At the r²SCAN+rVV10 level, a La₅ZnTe₄(100) slab (space group I4/m) (outermost layer half a layer of LaTe, subsurface LaZn and, on the other side, outermost layer half a layer of LaTe, subsurface Te) shows a mean surface energy of 0.84 J/m² and a mean tensile surface stress averaged over directions of 0.7 N/m. At the r²SCAN with HSE06 band edges level, Cu-site Ho in CuAlTeS (space group Cc) shows a unpaired electrons outside 4f shells (charge +2) of 0.00, a unpaired electrons outside 4f shells (charge +1) of 1, a unpaired electrons outside 4f shells (charge 0) of 0.00 and a unpaired electrons outside 4f shells (charge -2) of 0.00. At the DFT-HSE06 level, the (111) surface of Ca5CoO6 (space group C2/m) (ending in Ca2O2 over CaCoO2, from the bulk band edges) shows an electron affinity of 0.24 eV. According to r²SCAN with HSE06 band edges, C on O's site in alpha-Sr3(PO4)2 (space group R-3m) (site 6c at 0 0 0.33) (remark: further charges may be stable) has an emission width at 300 K (hole capture at charge -1) of 0.77 eV. According to DFT-r2SCAN, a random alloy of YₓBi₁₋ₓVO₄ (x = 0.875) (space group I4₁/amd) has a mixing energy of 1.4 meV/atom, an interaction parameter of 0.078 eV per shared site, a density of 4.51 g/cm³ and a volume above Vegard's law of 0.0 %. At the DFT-r2SCAN level, Li at the Ga position adjacent to Si at the Ga position (LiGa–SiGa) in β-Ga₂O₃ (space group C2/m) shows a lowest energy found relative to the nearest pair (charge -1, 4.47 Å apart) of 0.34 eV. According to DFT-r2SCAN, a MgBeSi₂P₄(100) slab (space group I4̄) (outermost layer 2 P, subsurface MgBeSi₂, from the bulk band edges) has an ionization energy of 5.58 eV. At the r²SCAN+U level, the (111) surface of spinel CoCr2O4 (space group Fd-3m) (ending in half a plane of Cr over Co) shows a moment within spheres of topmost atoms (Cr) of 2.86 μB and a moment within spheres of topmost atoms (Co) of 2.46 μB. At the DFT-HSE06 level, the (001) surface of Cu2ZrF8 (space group I222) (ending in Cu over 2 F, from the bulk band edges) shows an ionization energy of 9.76 eV. According to DD-RSH-CAM, Nb at the Ti position (NbTi) in Ba₂TiO₄ (space group P2₁/c) has a transition level above valence band (+1/0) of 5.64 eV, a transition level below conduction band (+1/0) of 1.66 eV, a transition level above valence band (0/-1) of 5.85 eV, a transition level below conduction band (0/-1) of 1.45 eV, a transition level above valence band (-1/-2) of 6.69 eV and a transition level below conduction band (-1/-2) of 0.61 eV. At the r²SCAN+rVV10 level, Al(HPO4)(H2PO4)·H2O (space group P21/c) shows a theoretical layer band gap of 6.22 eV. At the r²SCAN with HSE06 band edges level, a vacancy on the F sublattice (VF) in RbZnBe₃F₉ (space group P6̄c2) (site 12l at 0.08 0.42 0.12, in the growth that favours it most) shows a formation energy with Fermi level in mid gap of 0.72 eV. According to r²SCAN with HSE06 band edges, Al on Se's site in chalcopyrite AgAlSe2 (space group I-42d) has a transition level above valence band (+1/0) of 1.24 eV, a transition level below conduction band (+1/0) of 1.06 eV, a transition level above valence band (0/-1) of 1.67 eV and a transition level below conduction band (0/-1) of 0.64 eV. At the DFT-HSE06 level, F at the C position adjacent to a F interstitial (F_C–Fᵢ) in 4H-SiC (space group P6₃mc) shows a binding energy (positive if they attract) (Fermi level at the valence band's top) of 3.09 eV, a binding energy (positive if they attract) (Fermi level at mid-gap) of 4.05 eV, a binding energy (positive if they attract) (Fermi level at the conduction band's bottom) of 1.80 eV and a binding energy (positive if they attract) (between neutral defects) of 5.06 eV. According to r²SCAN+U+rVV10, a neutral vacancy on the O sublattice (VO) in TiOCl (space group Pmmn) (O-rich) has a change of net moment of 0.0 μB. At the r²SCAN+rVV10 level, Ge₂Sb₂Se₅ (space group P3̄m1) shows an energy above hull of 41 meV/atom, a cohesive energy of 3.25 eV/atom, a density of 5.81 g/cm³ and a formation energy with spin-orbit coupling of -0.221 eV/atom.